Calculated properties

* orthorhombic Sr2Pt4In3 (Cmce), metal: Sr: r2SCAN meta-GGA reductive stability limit versus strontium metal 0.64 V, specific capacity for the first step of reduction by strontium 19 mAh/g, oxidation potential vs. Sr metal 0.78 V, specific capacity for strontium removal in the first oxidation step 19 mAh/g